At the B2GP-PLYP-D3(BJ)//ωB97X-D3(BJ) level, the gas-phase dissociative electron attachment e⁻ + Ir(MeCp)(CO) → Ir(CO)⁻ + MeCp (remark: not checked against measurements; a ground state's spin is unsure) shows an Eth (thermochemical, 0 K) of 1.79 eV.